First-principles data

compound  space group  theory  mean imaginary part of the interband dielectric function from 800 to 2500 nm
NiIrCu2  #99  r2SCAN  68
TaFePt2  #123  r2SCAN  41
Ti5Fe4Ni  #123  r2SCAN  30
Ta2V4C3P3  C2/c  r2SCAN  36
Sc4HfZn5  #123  r2SCAN  14
Y6SnAs2Se3  #12  r2SCAN+rVV10  4.7
BaMgAuGa2  #44  r2SCAN  27
NdCo2B2  I4/mmm  r2SCAN  22
RuRh3Pt4  C2/m  r2SCAN  86
Ba3Ga5  #63  r2SCAN  22
Pd4Cu2Ag3  #12  r2SCAN  26
Ta5GaSi2  #140  r2SCAN  42
Nb3InB2  #194  r2SCAN  29
La4SbSe2S  Imma  r2SCAN+rVV10  9.2
TaRh5Ga4  P4/mmm  r2SCAN  28
CaNiSn3  #65  r2SCAN  23
Ta3PdN  #63  r2SCAN  45
La4Pd5Pt2  #10  r2SCAN  24
La10Ge3P3  P-62m  r2SCAN  23
Ti3Ag  Pm-3n  r2SCAN  57
CaNiZnGe2  #119  r2SCAN  19
Mg2TiIr3  Cmmm  r2SCAN  17
Ta3Ga  Cmcm  r2SCAN  46
TaV3Ga2  #12  r2SCAN  44